DFT results

Formula  Symmetry  Theory  Remark  Bulk modulus [GPa]
monoclinic In₂Ga₄PSb₅  Cm  PET-OMat-S (machine-learned potential)  -  44
monoclinic PbLaFeSnO₆  Pc  r²SCAN  not the ground state  168
hexagonal Hf₄AuHgC₂  P6̄m2  MACE-MPA-0 (machine-learned potential)  -  142
orthorhombic Ta₂Mn₂FeAl  Cmcm  GGA-PBEsol  -  232